compound & space group & theory & CIELAB lightness & colour parameter a* & CIELAB b* (+ yellow, − blue) & C* (CIELAB color) \\
\hline
DyCuPb & P63mc & r²SCAN & 80 & 0.00 & 7 & 7 \\
La2Mo2Si2C & C2/m & r²SCAN & 75 & 0.00 & 2 & 2 \\
IrCu2 & C2/m & r²SCAN & 82 & 0.00 & 0.00 & 0.00 \\
Y4Ir2Au & R-3m & r²SCAN & 75 & 2 & 9 & 9 \\
SrIr & P63/mmc & r2SCAN+rVV10 & 67 & 4 & 1 & 5 \\
Ca2Mg3Pt2Ga & Cm & r²SCAN & 80 & 5 & 5 & 7 \\
CaNi2GeAs & I4mm & r²SCAN & 69 & 5 & -6 & 8 \\
CoPt2Te6 & C2/m & r2SCAN+rVV10 & 74 & -1 & 1 & 1 \\
BaSnSb & P4/nmm & r2SCAN+rVV10 & 65 & 5 & 5 & 7 \\
PrCu2In & Fm-3m & r²SCAN & 78 & -3 & 7 & 8 \\
La2YScS4 & P2/m & r²SCAN & 73 & 13 & 36 & 39 \\
La2In8Al & P4/mmm & r²SCAN & 88 & 0.00 & 5 & 5 \\
BaMg5 & P6/mmm & r²SCAN & 89 & 0.00 & 1 & 2 \\
CaPtAgAl5 & Imm2 & r²SCAN & 81 & -3 & -3 & 4 \\
SrMg2GeSi & I4mm & r²SCAN & 76 & -3 & 4 & 4 \\
Y4Mg3Ru2 & P2/m & r²SCAN & 78 & 3 & 2 & 4 \\